Relaxed structures from a DFT study of an O vacancy near the interface of HfSiO4 on Si(001)

They can include metastable forms and reference structures, such as a clean host or a free molecule. Learned potentials proposed many of the starting structures, and made any amorphous part.

A periodic cell (H8Hf38O175Si246, charge +1, net moment 1 μB), relaxed in HSE06:
467
Lattice="10.8885 10.8885 0 -10.8885 10.8885 0 -1.2979 0.0441 32.6726" pbc="T T T"
O 1.214 4.085 0.08
O -1.574 12.274 0.064
O 1.245 14.848 0.089
O 3.609 17.731 0.115
O 3.683 6.926 0.195
O 9.24 12.333 0.198
Si -5.294 10.226 0.421
Si 0.244 5.34 0.528
Si 4.81 5.784 0.526
Si 0.252 16.101 0.477
Si 4.816 16.666 0.47
Si -3.469 8.665 0.635
Si -2.734 13.341 0.568
Si 2.273 2.996 0.744
Si 5.934 10.501 0.663
Si -0.521 11.169 0.697
Si 8.152 13.441 0.719
Si 2.533 18.813 0.735
Si 2.702 8.116 0.765
Si 7.502 8.702 0.754
Si 10.355 11.27 0.77
Si 2.304 13.779 0.765
Si -4.393 12.127 1.718
Si -1.549 15.036 1.714
Si -1.526 4.252 1.783
Si -4.438 6.888 1.806
Si 6.497 6.881 1.815
Si -7.059 9.537 1.856
Si -1.735 9.592 1.923
Si 4.009 9.683 1.853
Si 3.857 15.044 1.939
Si 1.072 1.485 2.044
Si 3.83 4.195 1.975
Si 1.174 6.883 2.03
Si 9.248 9.615 2.007
Si 1.054 12.292 2.025
Si 6.646 12.256 2.049
Si 1.107 17.61 2.078
Si -2.994 5.534 3.127
Si -5.667 13.589 3.139
Si -2.955 16.378 3.093
Si -0.314 8.23 3.237
Si -8.401 10.928 3.229
Si 2.52 10.929 3.228
Si -0.274 2.895 3.324
Si -5.768 8.168 3.287
Si 5.217 8.231 3.286
Si -3.059 10.945 3.292
Si -0.293 13.725 3.281
Si 5.205 13.65 3.267
Si -0.277 19.073 3.281
Si 2.506 5.521 3.401
Si 2.515 16.324 3.409
Si 7.979 10.954 3.458
Si -4.303 14.994 4.49
Si -4.295 4.149 4.566
Si -1.668 6.857 4.578
Si -4.395 9.551 4.628
Si 1.117 9.57 4.566
Si -7.051 12.3 4.575
Si -1.663 12.332 4.601
Si 3.82 12.301 4.623
Si -1.667 17.71 4.584
Si 1.125 20.45 4.595
Si -1.566 1.488 4.709
Si 1.106 4.17 4.702
Si 3.862 6.909 4.682
Si 6.563 9.557 4.694
Si 1.089 14.988 4.688
Si 3.833 17.732 4.712
Si -0.256 10.95 5.915
Si -5.647 16.359 5.921
Si -0.205 0.056 5.978
Si -2.981 2.812 6.004
Si 2.477 2.751 5.975
Si -5.656 5.473 5.984
Si -0.303 5.524 5.984
Si -8.438 8.223 6.007
Si -3.01 8.201 5.969
Si 2.445 8.239 5.99
Si 7.913 8.171 6.006
Si -5.736 10.933 5.972
Si 5.169 10.935 5.992
Si 2.453 13.621 6.011
Si -2.998 13.681 5.958
Si -0.291 16.381 5.974
Si 1.076 6.87 7.321
Si -1.617 9.579 7.276
Si -4.356 12.302 7.299
Si 1.081 12.265 7.348
Si 6.54 12.306 7.321
Si -7.038 15.021 7.286
Si -1.637 15.018 7.341
Si 3.837 15.006 7.316
Si 1.072 17.741 7.323
Si -1.597 20.459 7.304
Si -1.626 4.155 7.368
Si -4.335 6.838 7.365
Si -7.079 9.583 7.361
Si 3.803 9.586 7.359
Si -9.756 12.283 7.362
Si -4.337 17.7 7.355
Si 2.46 5.488 8.632
Si -2.991 10.924 8.636
Si 7.904 10.918 8.647
Si 2.456 16.375 8.649
Si -0.26 2.762 8.694
Si -2.985 5.489 8.74
Si -5.716 8.204 8.705
Si -0.279 8.227 8.666
Si 5.167 8.191 8.691
Si -8.425 10.929 8.74
Si 2.439 10.925 8.726
Si -0.278 13.644 8.693
Si -5.7 13.662 8.661
Si 5.185 13.656 8.681
Si -2.984 16.356 8.728
Si -0.266 19.102 8.684
Si -1.654 1.387 10.022
Si 1.127 4.134 10.018
Si -7.101 6.834 10.042
Si 3.784 6.831 10.036
Si -1.617 6.877 10.049
Si -4.327 9.571 10.034
Si 6.555 9.56 10.027
Si -7.036 12.313 10.036
Si -1.665 12.272 10.024
Si 3.833 12.304 10.033
Si 1.115 15.015 10.018
Si -1.622 17.752 10.045
Si -4.366 4.112 10.07
Si -9.803 9.543 10.063
Si 1.073 9.542 10.059
Si -4.366 14.992 10.066
Si -3.027 2.712 11.411
Si -5.741 5.483 11.407
Si -0.239 5.503 11.361
Si -8.451 8.179 11.431
Si -2.99 8.207 11.421
Si 2.429 8.175 11.423
Si -11.196 10.905 11.372
Si -5.686 10.942 11.383
Si -0.314 10.904 11.372
Si 5.191 10.932 11.373
Si -3.032 13.596 11.417
Si -8.381 13.683 11.38
Si 2.499 13.68 11.381
Si -5.742 16.368 11.4
Si -0.245 16.385 11.364
Si -2.995 19.087 11.415
Si -1.63 4.128 12.643
Si -9.773 12.276 12.615
Si 1.108 12.273 12.617
Si -1.634 15.011 12.646
Si -7.044 9.571 12.707
Si 3.836 9.565 12.703
Si -4.391 17.729 12.749
Si -4.385 6.843 12.752
Si 1.079 6.813 12.814
Si -1.65 9.57 12.797
Si -4.391 12.253 12.844
Si 6.493 12.251 12.828
Si -7.051 15.019 12.82
Si 3.835 15.016 12.817
Si 1.08 17.7 12.809
Si -1.651 20.455 12.787
Si -0.224 2.763 13.904
Si -0.229 13.646 13.908
Si -3.029 5.406 14.022
Si -8.44 10.936 13.99
Si 2.442 10.932 13.988
Si -3.034 16.293 14.018
Si 5.165 8.248 14.124
Si -5.714 8.253 14.126
Si -0.313 19.067 14.142
Si 2.471 5.478 14.193
Si -0.315 8.179 14.151
Si -3.037 10.868 14.205
Si 7.846 10.867 14.19
Si -5.736 13.638 14.232
Si 5.152 13.633 14.225
Si 2.47 16.364 14.19
Si -1.572 1.45 15.256
Si -1.571 12.342 15.272
Si 1.057 4.037 15.397
Si -1.797 6.826 15.409
Si -9.733 9.564 15.377
Si 1.154 9.563 15.383
Si 1.057 14.92 15.393
Si -1.796 17.713 15.395
Si -4.279 4.072 15.544
Si -7.027 6.873 15.519
Si 3.855 6.875 15.53
Si -7.223 12.275 15.494
Si 3.663 12.271 15.487
Si -4.281 14.967 15.548
Si -4.366 9.496 15.67
Si 6.517 9.497 15.658
Si -0.505 16.182 16.545
Si -0.503 5.295 16.557
Si -11.024 11.082 16.565
Si -0.131 11.083 16.576
Si -5.262 5.872 16.676
Si -5.262 16.767 16.682
Si -2.528 2.961 16.763
Si -8.147 8.521 16.799
Si 2.73 8.52 16.815
Si -6.001 10.785 16.811
Si 4.88 10.779 16.805
Si -2.535 13.857 16.77
Si -3.563 18.434 16.832
Si -3.567 7.541 16.853
Si -8.889 13.327 16.87
Si 2.003 13.326 16.869
O -1.528 4.192 17.215
O -1.529 15.087 17.218
O -10.002 12.154 17.34
O 0.896 12.152 17.35
O -7.045 9.633 17.507
O 3.837 9.631 17.511
H -0.91 10.334 17.59
O 0.321 17.061 17.628
H -0.917 21.224 17.58
O 0.31 6.168 17.653
O -2.686 2.032 18.064
H -5.641 5.515 18.065
O -5.564 11.697 18.107
O 5.322 11.703 18.089
O -2.712 12.936 18.074
H -5.631 16.418 18.077
O -8.799 8.185 18.263
O 2.07 8.192 18.279
O -8.547 13.847 18.361
O 2.352 13.854 18.357
O -3.256 18.426 18.442
O -3.277 7.528 18.467
Hf 0.554 7.157 19.287
Hf 0.588 18.027 19.269
O -7.781 11.505 19.607
O 3.116 11.514 19.613
Si -6.154 11.873 19.593
Si 4.748 11.863 19.584
O -0.965 19.415 19.726
O -1.01 8.532 19.766
O -11.231 11.303 19.821
O -0.38 11.31 19.826
Hf -2.086 1.694 19.919
Hf -7.705 9.387 19.875
Hf 3.163 9.396 19.895
Hf -2.106 12.588 19.927
O -1.124 5.851 19.963
Hf -9.417 12.945 19.95
Hf 1.495 12.96 19.956
O -1.08 16.736 19.955
O -0.178 3.209 20.103
O -6.757 7.704 20.105
O -0.161 14.094 20.101
O 4.085 7.711 20.153
O -5.867 13.321 20.22
O 5.054 13.303 20.221
O 4.314 15.908 20.245
O 1.869 6.247 20.349
Hf -2.683 7.257 20.328
O -9.628 9.191 20.316
O 1.227 9.213 20.325
O -3.443 11.257 20.284
O 7.466 11.253 20.257
O -6.646 15.927 20.262
O 1.929 17.105 20.297
Hf -2.639 18.152 20.29
O -2.615 3.597 20.415
O 5.165 10.501 20.426
O -2.595 14.51 20.422
Si -0.277 9.821 20.5
O -5.744 10.51 20.451
Si -0.24 20.694 20.481
Si -1.224 4.352 20.666
Si -1.194 15.243 20.666
Si 3.488 17.226 20.728
Si 3.431 6.352 20.792
Si -6.729 14.489 20.991
Si 4.209 14.478 20.989
O -8.258 14.019 21.079
O 2.669 14.034 21.074
O -3.343 8.949 21.235
O 7.644 8.966 21.203
Si -4.319 10.316 21.403
Si 6.607 10.306 21.375
O -3.866 6.175 21.645
O -3.835 17.083 21.577
O -9.553 11.797 21.893
O 1.305 11.817 21.9
O -0.639 20.74 22.042
O -1.602 1.605 22.101
O -7.76 9.728 22.064
O 3.12 9.749 22.068
O -0.683 9.89 22.059
O -1.656 12.523 22.095
O -0.992 4.685 22.238
O -0.921 15.568 22.237
O -7.32 6.533 22.311
O -1.646 7.336 22.302
O -1.6 18.192 22.3
O 3.525 6.545 22.368
O 5.76 9.162 22.46
O 4.869 14.73 22.484
O -6.061 14.751 22.475
O -5.2 9.176 22.567
O -4.041 11.376 22.64
O 6.87 11.394 22.612
Si -8.276 11.146 22.721
Si 2.564 11.142 22.739
O -7.121 12.211 22.938
O 3.713 12.219 22.936
Si -1.239 6.005 23.148
Si -2.977 12.512 23.098
Si 7.962 12.495 23.095
Hf -3.537 18.836 23.111
Hf -3.578 7.972 23.169
Hf -4.383 15.915 23.225
Si -1.25 16.858 23.163
Hf -4.34 4.998 23.292
Hf -6.795 8.148 23.309
Hf 4.162 8.211 23.307
Hf -11.124 11.234 23.289
Hf -0.292 11.297 23.29
O -3.733 13.908 23.333
O -3.603 3.042 23.372
O 5.756 6.879 23.786
O -5.169 6.907 23.872
O -2.626 5.852 24.024
O 0.133 6.175 23.952
O -8.848 7.934 24.047
O -2.662 16.694 23.972
O -9.102 10.849 24.104
O 1.74 10.842 24.121
O 0.001 17.007 24.148
O 2.188 8.032 24.212
Hf -6.284 13.523 24.166
Hf 4.472 13.546 24.169
O 8.827 11.801 24.334
O -2.092 11.911 24.352
O 7.87 8.999 24.645
O -3.136 9.123 24.646
Si 1.312 6.794 24.85
O -0.42 10.086 24.947
Si 1.27 17.651 24.878
O 4.654 9.204 24.969
O -5.289 12.081 25.03
O 5.506 12.122 25.012
O -0.3 20.878 24.964
O -5.252 15.207 25.146
O 5.542 15.224 25.146
O 2.376 5.645 25.242
O -6.961 9.157 25.158
O 2.925 13.96 25.325
O 2.346 16.495 25.253
O -7.803 14.016 25.352
Hf -9.215 9.368 25.711
Hf 1.421 9.382 25.755
Hf 8.781 10.253 25.758
Hf -2.194 10.352 25.796
O 0.649 7.585 26.09
Si 2.565 4.387 26.219
Si 2.41 15.205 26.219
O 0.855 18.519 26.177
Si 4.524 9.217 26.554
Si -5.076 11.907 26.591
Si 5.788 11.939 26.552
Si -6.429 9.179 26.685
O 3.001 9.046 26.916
O -3.513 11.64 26.936
O 7.357 11.601 26.857
O 0.963 15.053 26.945
O -1.132 1.081 26.951
O 1.129 4.153 26.965
O -1.108 12.003 27.05
O -5.377 8.013 27.07
O -5.807 10.592 27.119
Hf -5.237 15.179 27.15
Hf -5.341 4.365 27.152
O 5.04 10.667 27.226
O 5.453 8.078 27.253
O -9.854 10.421 27.295
O -5.461 13.291 27.298
O 5.496 13.32 27.307
O -2.126 9.193 27.403
O -7.252 15.614 27.432
O -7.813 9.067 27.496
O 0.901 10.289 27.482
O 3.463 15.427 27.466
O -2.165 20.19 27.537
O -3.412 4.574 27.67
O -3.362 15.591 27.75
Si -10.797 11.509 27.851
Si 0.119 11.547 27.951
O 1.17 12.745 28.394
O -9.879 12.752 28.395
Si -5.221 7.539 28.633
Hf 8.34 11.972 28.581
Hf 0.513 3.933 28.742
O -5.77 6.008 28.662
Hf -2.563 11.983 28.718
O -1.542 2.981 28.826
Hf 0.526 14.901 28.799
Si -2.414 4.397 28.9
Si 5.54 7.841 28.86
Si -2.589 8.903 28.91
O -1.391 14.087 28.895
O -1.099 5.37 28.962
O -3.651 7.664 29.026
O -7.468 11.615 29.048
Si -2.312 15.482 28.974
O -0.995 16.488 29.028
Si -2.649 19.795 29.016
O 4.698 6.543 29.238
O -11.67 11.115 29.21
O -3.733 18.603 29.165
O 3.744 12.012 29.278
O -0.697 11.249 29.357
O -3.196 10.278 29.49
O 7.489 10.31 29.526
O -5.669 14.853 29.507
O 1.41 5.552 29.606
O -6.17 8.402 29.59
O 4.951 9.112 29.647
Si -8.679 12.477 29.571
O 5.078 14.585 29.64
O 1.514 16.56 29.648
Hf -7.671 9.674 29.673
Si 2.291 12.517 29.656
O -3.831 13.037 29.698
Hf 3.535 5.067 29.809
O -1.241 8.49 29.768
O 6.792 12.687 29.8
O -8.593 14.086 29.835
Hf 3.56 15.876 29.751
O -9.441 8.705 29.884
Hf 5.301 10.985 29.925
O 2.245 14.157 29.943
O -1.306 19.418 29.909
Hf -0.138 6.832 30.247
O -3.277 4.294 30.269
O -3.197 15.469 30.335
Si -4.404 14.355 30.401
Hf 0.055 17.873 30.355
Si 6.371 14.144 30.471
O -9.427 11.474 30.609
O 1.598 11.454 30.642
O 1.081 8.256 30.772
Hf -10.819 10.039 30.793
Hf 0.197 10.021 30.753
O -7.12 10.186 31.552
O 3.912 16.246 31.617
O 3.808 5.216 31.716
O -0.981 16.961 31.732
O -1.137 6.214 31.786
O 4.756 11.044 31.763
O -4.771 14.056 31.935
H -4.313 8.3 31.951
H 6.628 8.469 32.023
O 6.07 13.993 32.034
O 0.364 19.283 32.068
O -1.12 21.66 32.102
O -1.007 10.484 32.164
H 1.717 13.13 32.344
H -9.239 13.248 32.291

A periodic cell (H8Hf38O175Si246), relaxed in HSE06:
467
Lattice="10.8885 10.8885 0 -10.8885 10.8885 0 -1.2979 0.0441 32.6726" pbc="T T T"
O 1.203 4.07 0.102
O 3.61 7.007 0.071
O -1.61 12.304 0.074
O 1.233 14.861 0.103
O 3.603 17.733 0.12
O 9.243 12.348 0.204
Si -5.302 10.231 0.432
Si 0.288 5.382 0.51
Si 4.724 5.883 0.461
Si 2.591 8.292 0.507
Si 0.234 16.11 0.486
Si 4.811 16.669 0.482
Si -3.476 8.676 0.646
Si -0.546 11.175 0.641
Si -2.766 13.363 0.572
Si 5.897 10.505 0.695
Si 8.159 13.463 0.722
Si 2.528 18.814 0.745
Si 2.279 3.004 0.756
Si 7.483 8.726 0.772
Si 10.355 11.283 0.775
Si 2.287 13.784 0.775
Si -4.419 12.148 1.723
Si -1.574 15.053 1.716
Si -1.511 4.287 1.762
Si -4.446 6.897 1.813
Si 6.446 6.906 1.796
Si 3.959 9.641 1.841
Si 3.817 4.26 1.948
Si -7.07 9.544 1.864
Si -1.741 9.615 1.918
Si 3.844 15.05 1.946
Si 1.224 6.989 1.953
Si 9.24 9.632 2.012
Si 1.03 12.282 2.005
Si 6.642 12.276 2.043
Si 1.071 1.497 2.052
Si 1.095 17.618 2.086
Si -2.992 5.542 3.123
Si -5.691 13.633 3.121
Si -2.992 16.402 3.074
Si -0.311 8.238 3.21
Si -8.41 10.937 3.236
Si 2.514 10.936 3.214
Si -0.28 2.92 3.315
Si -5.776 8.177 3.293
Si 5.196 8.254 3.288
Si -3.073 10.961 3.285
Si -0.306 13.727 3.266
Si 5.201 13.661 3.271
Si -0.287 19.088 3.284
Si 2.483 5.588 3.361
Si 2.504 16.333 3.414
Si 7.971 10.975 3.459
Si -4.317 15.012 4.486
Si -4.3 4.164 4.564
Si -1.67 6.878 4.565
Si -4.405 9.568 4.626
Si 1.105 9.585 4.554
Si -7.062 12.33 4.564
Si -1.676 12.344 4.596
Si 3.804 12.311 4.615
Si -1.691 17.724 4.573
Si 1.115 20.462 4.601
Si -1.571 1.51 4.704
Si 1.103 4.213 4.674
Si 3.853 6.924 4.681
Si 6.55 9.573 4.688
Si 1.071 14.992 4.682
Si 3.822 17.742 4.716
Si 5.227 5.486 5.92
Si -0.266 10.96 5.907
Si -0.216 0.074 5.976
Si -2.989 2.826 6.004
Si 2.462 2.782 5.958
Si -5.663 5.484 5.984
Si -0.312 5.543 5.975
Si -8.448 8.234 6.01
Si -3.015 8.215 5.961
Si 7.9 8.19 6.002
Si 2.433 8.256 5.985
Si -5.748 10.956 5.963
Si 5.156 10.95 5.987
Si 2.442 13.632 6.007
Si -3.01 13.696 5.952
Si -0.31 16.392 5.962
Si 3.841 4.146 7.285
Si 1.067 6.885 7.317
Si -1.626 9.592 7.273
Si 9.282 9.584 7.302
Si -4.366 12.316 7.295
Si 1.069 12.275 7.344
Si 6.529 12.318 7.318
Si -1.65 15.03 7.337
Si 3.826 15.017 7.313
Si 1.057 17.75 7.318
Si -1.633 4.172 7.363
Si -4.342 6.854 7.361
Si -7.088 9.602 7.356
Si 3.792 9.599 7.356
Si -9.764 12.306 7.352
Si -4.348 17.714 7.352
Si 2.45 5.502 8.631
Si -3.001 10.936 8.633
Si 7.893 10.93 8.646
Si 2.444 16.385 8.645
Si -0.269 2.777 8.691
Si -2.993 5.503 8.738
Si -5.725 8.22 8.701
Si -0.288 8.239 8.665
Si 5.156 8.204 8.689
Si -8.435 10.947 8.733
Si 2.428 10.937 8.724
Si -5.71 13.674 8.659
Si -0.289 13.655 8.689
Si 5.175 13.668 8.68
Si -2.995 16.369 8.726
Si -0.276 19.114 8.681
Si -1.662 1.399 10.02
Si 1.119 4.146 10.017
Si -7.111 6.847 10.037
Si 3.775 6.841 10.036
Si -1.626 6.889 10.049
Si -4.336 9.583 10.033
Si 6.545 9.57 10.026
Si -7.044 12.324 10.035
Si -1.675 12.283 10.023
Si 3.823 12.315 10.032
Si 1.105 15.025 10.016
Si -1.632 17.762 10.044
Si -4.374 4.124 10.068
Si -9.811 9.556 10.058
Si 1.064 9.553 10.058
Si -4.375 15.003 10.065
Si -3.036 2.723 11.411
Si -5.751 5.494 11.404
Si -0.248 5.513 11.361
Si -8.459 8.19 11.428
Si -2.999 8.216 11.422
Si 2.42 8.185 11.424
Si -11.204 10.915 11.37
Si -0.324 10.913 11.372
Si 5.181 10.942 11.372
Si -5.695 10.952 11.384
Si -3.041 13.605 11.417
Si -8.39 13.693 11.381
Si 2.488 13.689 11.382
Si -5.751 16.378 11.4
Si -0.254 16.393 11.363
Si -3.004 19.095 11.416
Si -1.637 4.137 12.645
Si -9.78 12.284 12.617
Si 1.097 12.281 12.619
Si -1.642 15.019 12.649
Si -7.051 9.578 12.709
Si 3.828 9.574 12.704
Si 1.07 6.82 12.815
Si -4.393 6.85 12.752
Si -1.659 9.578 12.799
Si -4.399 12.261 12.846
Si 6.484 12.26 12.827
Si -7.058 15.026 12.822
Si 3.826 15.025 12.816
Si -4.399 17.735 12.752
Si 1.072 17.707 12.807
Si -1.659 20.463 12.786
Si -0.23 2.771 13.906
Si -0.24 13.652 13.915
Si -3.038 5.413 14.024
Si -8.447 10.943 13.994
Si 2.433 10.939 13.99
Si -3.042 16.298 14.022
Si -5.721 8.258 14.129
Si 5.157 8.256 14.126
Si -0.321 19.073 14.142
Si 2.463 5.484 14.194
Si -0.325 8.184 14.152
Si -3.046 10.874 14.209
Si 7.837 10.874 14.188
Si -5.743 13.645 14.237
Si 5.143 13.641 14.227
Si 2.461 16.371 14.191
Si -1.579 1.455 15.253
Si -1.582 12.346 15.282
Si 1.053 4.041 15.402
Si -1.805 6.831 15.414
Si -9.739 9.566 15.379
Si 1.145 9.568 15.383
Si 1.05 14.924 15.399
Si -1.801 17.718 15.398
Si -4.285 4.075 15.548
Si -7.034 6.878 15.521
Si 3.847 6.881 15.531
Si -7.227 12.279 15.5
Si 3.654 12.277 15.489
Si -4.286 14.97 15.557
Si -4.37 9.496 15.675
Si 6.511 9.503 15.66
Si -0.511 16.186 16.549
Si -0.51 5.299 16.559
Si -11.032 11.084 16.562
Si -0.139 11.084 16.579
Si -5.269 5.875 16.68
Si -5.269 16.774 16.683
Si -2.532 2.961 16.766
Si -8.154 8.524 16.805
Si 2.721 8.525 16.816
Si -6.005 10.784 16.815
Si 4.872 10.783 16.805
Si -2.54 13.859 16.788
Si -3.568 18.439 16.837
Si -3.572 7.542 16.867
Si -8.895 13.327 16.876
Si 1.994 13.328 16.878
O -1.534 4.196 17.218
O -1.535 15.093 17.225
O -10.01 12.155 17.334
O 0.889 12.151 17.352
O -7.05 9.633 17.508
O 3.829 9.635 17.511
H -0.915 10.332 17.595
O 0.316 17.064 17.632
H -0.926 21.229 17.579
O 0.3 6.174 17.656
O -2.682 2.028 18.064
H -5.653 5.516 18.067
O -5.56 11.687 18.115
O 5.314 11.707 18.09
O -2.709 12.944 18.098
H -5.639 16.428 18.078
O -8.803 8.185 18.269
O 2.06 8.197 18.279
O -8.552 13.838 18.37
O 2.341 13.851 18.367
O -3.257 18.425 18.446
O -3.282 7.523 18.482
Hf 0.55 7.155 19.294
Hf 0.59 18.023 19.276
O -7.776 11.498 19.615
O 3.112 11.511 19.618
Si -6.148 11.863 19.603
Si 4.744 11.861 19.587
O -0.962 19.411 19.731
O -1.014 8.526 19.779
O -11.222 11.296 19.828
O -0.39 11.304 19.84
Hf -2.08 1.686 19.921
Hf -7.702 9.382 19.895
Hf 3.159 9.392 19.898
O -1.123 5.846 19.973
Hf -2.112 12.585 19.955
Hf -9.409 12.942 19.97
Hf 1.491 12.955 19.973
O -1.08 16.73 19.961
O -0.172 3.205 20.113
O -6.755 7.696 20.102
O 4.085 7.706 20.136
O -0.167 14.086 20.113
O -5.859 13.311 20.226
O 5.051 13.299 20.227
O 1.876 6.241 20.341
Hf -2.688 7.247 20.347
O -9.625 9.18 20.328
O 1.222 9.209 20.33
O 7.468 11.249 20.252
O -3.448 11.251 20.301
O -6.639 15.916 20.252
O 4.316 15.901 20.251
O 1.933 17.099 20.3
Hf -2.64 18.147 20.295
O -2.612 3.589 20.408
O 5.166 10.498 20.424
O -2.599 14.508 20.449
Si -0.282 9.815 20.513
O -5.742 10.498 20.463
Si -0.237 20.688 20.489
Si -1.225 4.345 20.671
Si -1.194 15.241 20.678
Si 3.492 17.22 20.732
Si 3.439 6.343 20.778
Si -6.715 14.485 20.997
Si 4.21 14.473 20.999
O -8.245 14.015 21.09
O 2.668 14.031 21.084
O 7.652 8.966 21.203
O -3.337 8.94 21.253
Si -4.318 10.302 21.42
Si 6.609 10.303 21.374
O -3.834 17.088 21.584
O -3.867 6.164 21.659
O -9.536 11.794 21.906
O 1.3 11.809 21.907
O -0.633 20.737 22.049
O -1.597 1.597 22.1
O -7.757 9.717 22.076
O 3.119 9.743 22.062
O -0.686 9.881 22.073
O -1.666 12.516 22.128
O -1.005 4.672 22.245
O -0.909 15.567 22.245
O -7.313 6.529 22.314
O -1.645 7.326 22.315
O -1.597 18.188 22.305
O 3.544 6.533 22.353
O 5.761 9.157 22.451
O -6.041 14.746 22.474
O 4.869 14.722 22.494
O -5.196 9.162 22.58
O 6.875 11.391 22.61
Si -8.261 11.141 22.739
Si 2.56 11.134 22.741
O -4.036 11.351 22.661
O 3.709 12.21 22.937
O -7.088 12.188 22.95
Si -2.981 12.486 23.138
Si 7.969 12.489 23.096
Hf -3.538 18.835 23.108
Si -1.24 5.992 23.157
Hf -3.568 7.968 23.201
Hf -4.389 15.917 23.25
Si -1.245 16.856 23.169
Hf -4.34 4.987 23.312
Hf -6.788 8.137 23.328
Hf 4.158 8.204 23.3
Hf -11.116 11.227 23.3
Hf -0.296 11.274 23.322
O -3.587 3.041 23.371
O -3.77 13.869 23.372
O 5.758 6.878 23.791
O 0.141 6.15 23.948
O -5.165 6.901 23.891
O -2.624 5.847 24.038
O -2.657 16.68 23.974
O -8.833 7.91 24.069
O -9.095 10.844 24.116
O 1.739 10.821 24.12
O 2.195 8.004 24.194
Hf -6.201 13.487 24.165
Hf 4.459 13.538 24.18
O 0.002 17.005 24.157
O 8.832 11.793 24.335
O -2.09 11.885 24.387
O 7.87 8.992 24.644
O -3.122 9.106 24.685
Si 1.324 6.769 24.844
O 4.652 9.207 24.95
Si 1.272 17.633 24.898
O -0.415 10.059 24.965
O 5.513 12.123 25.006
O -0.298 20.867 24.961
O -5.227 12.042 25.054
O 2.387 5.616 25.222
O -6.956 9.169 25.159
O -5.227 15.214 25.155
O 5.532 15.209 25.153
O 2.909 13.936 25.332
O -7.745 13.991 25.317
O 2.33 16.466 25.277
Hf -9.21 9.355 25.725
Hf 1.442 9.355 25.76
Hf 8.784 10.241 25.764
Hf -2.172 10.324 25.862
O 0.655 7.56 26.08
Si 2.592 4.347 26.186
Si 2.395 15.172 26.241
O 0.852 18.506 26.191
Si 4.534 9.193 26.538
Si 5.778 11.92 26.549
Si -5.037 11.888 26.624
Si -6.429 9.182 26.689
O 1.149 4.082 26.909
O 3.023 8.941 26.896
O 7.345 11.568 26.858
O -1.137 1.06 26.951
O -3.486 11.611 27
O 0.953 15.012 26.97
O -5.395 7.999 27.064
O -5.796 10.583 27.138
O -1.091 11.949 27.122
Hf -5.348 4.347 27.171
O 5.512 8.092 27.227
O 5.002 10.658 27.201
Hf -5.218 15.172 27.171
O -9.888 10.373 27.311
O -5.439 13.284 27.293
O 5.499 13.3 27.309
O 0.998 10.337 27.434
O -7.244 15.58 27.411
O -7.821 9.071 27.488
O -2.105 9.172 27.471
O 3.452 15.388 27.482
O -2.153 20.174 27.537
O -3.416 4.56 27.664
O -3.335 15.565 27.762
Si -10.81 11.481 27.86
Si 0.147 11.497 28.02
O -9.871 12.715 28.383
O 1.171 12.725 28.473
O -5.795 5.993 28.646
Si -5.241 7.521 28.626
Hf 8.329 11.96 28.583
Hf 0.531 3.899 28.694
O -1.542 2.96 28.805
Si 5.564 7.823 28.832
Hf -2.52 11.911 28.801
Hf 0.541 14.863 28.834
Si -2.4 4.385 28.881
O -1.076 5.347 28.906
O -1.368 14.063 28.941
O -3.68 7.629 29.022
Si -2.599 8.86 28.977
O -7.46 11.587 29.044
Si -2.295 15.454 28.995
O -0.982 16.466 29.047
Si -2.64 19.78 29.017
O 4.74 6.499 29.157
O -11.683 11.11 29.221
O -3.714 18.582 29.161
O 3.767 12.003 29.296
O -0.645 11.145 29.412
O 1.442 5.493 29.525
O -3.232 10.234 29.535
O 7.491 10.292 29.527
O -5.66 14.828 29.494
O -6.194 8.376 29.587
O 4.965 9.082 29.633
Si -8.671 12.452 29.563
O 5.102 14.588 29.629
Hf -7.679 9.658 29.689
Si 2.316 12.494 29.71
O -3.81 13.012 29.719
O 1.522 16.539 29.668
Hf 3.538 5.059 29.774
O 6.795 12.67 29.811
O -8.579 14.056 29.818
Hf 3.561 15.858 29.771
O -1.32 8.407 29.875
O -9.447 8.683 29.893
O -1.3 19.409 29.912
Hf 5.303 10.954 29.954
O 2.276 14.141 29.984
Hf -0.096 6.823 30.157
O -3.253 4.28 30.257
O 1.198 8.254 30.263
O -3.195 15.45 30.346
Si -4.401 14.333 30.4
Hf 0.059 17.858 30.36
Si 6.389 14.138 30.467
O -9.421 11.446 30.599
O 1.66 11.43 30.713
Hf -10.827 10.026 30.802
Hf 0.345 9.914 30.886
O -7.127 10.176 31.562
O 3.917 16.243 31.633
O 3.78 5.27 31.678
O -1.049 6.193 31.74
O -0.993 16.971 31.742
O 4.748 11.021 31.781
O -4.803 14.064 31.932
H -4.336 8.311 31.956
H 6.607 8.504 32.037
O 6.078 14.002 32.029
O -1.099 10.533 32.075
O -12.008 10.777 32.108
O 0.359 19.284 32.079
H -9.232 13.245 32.307
H 1.707 13.153 32.349
